Calculations on CdMg$_2$TeSe$_2$ [Imm2] with r²SCAN+rVV10 yield a B$_0$ of 47 GPa.

Calculations on the (001) Cd$_2$Ti$_4$O surface [C2/m] with r²SCAN yield a work function Φ of 4.06 eV.